Computed values

| Compound | Symmetry | Theory | Remark | Total magnetic moment per atom [Bohr magnetons per atom] |
|---|---|---|---|---|
| CuInSnSe$_4$ | I-4 | r²SCAN+rVV10 | - | 0.0 |
| Cu3ScO6 | Cmmm | r²SCAN | - | 0.0 |
| In$_3$PS$_3$ | Pmn2$_1$ | r²SCAN+rVV10 | - | 0.0 |
| BaBi$_2$Ta$_2$O$_9$ | Fmm2 | HSE | - | 0.0 |
| YIn$_8$Ga$_{16}$Al$_7$O$_{48}$ | C2 | r²SCANh | - | 0.0 |
| chalcopyrite ZnGeAs$_2$ | - | r²SCAN+rVV10 | - | 0.0 |
| Y$_7$Zr$_8$OsN$_{16}$ | P-1 | r²SCAN | - | 0.0 |
| V$_5$Ru | Cmmm | r²SCAN | the magnetic order is undecided | 0.0 |
| Ba$_3$La$_4$O$_9$ | R3 | r²SCAN | - | 0.0 |
| HgIn$_2$Te$_2$ | P2$_1$/m | r²SCAN+rVV10 | - | 0.0 |
| Al$_{16}$Si$_8$TeSe$_7$ | I-4 | r²SCANh | - | 0.0 |
| Sm2Se2S | Pnma | r²SCAN+rVV10 | 4f moments left out | 0.0 |
| CdIn4Sb4S | R3m | r²SCAN+rVV10 | - | 0.0 |
| Nb2B | I4/mcm | r²SCAN | - | 0.0 |
| LaAsO3 | P21/c | r²SCAN+rVV10 | - | 0.0 |
| PX-phase PbTiO$_3$ | - | r²SCAN | - | 0.0 |